ordered K0.5Na1.5Ga3 (#107)
functional: PET-MAD-S 1.6 (machine-learned potential)
remark: doubtful: the cell and its end members may not have kept one structure
ΔE_mix vs. I4/mmm K2Ga3 and I4/mmm Na2Ga3: 9.415 meV per atom

KNaGa3 (I4/mmm)
functional: PBE
remark: doubtful: it includes the strain energy of another functional's geometry
ΔE_mix vs. I4/mmm K2Ga3 and I4/mmm Na2Ga3: 9.392 meV per atom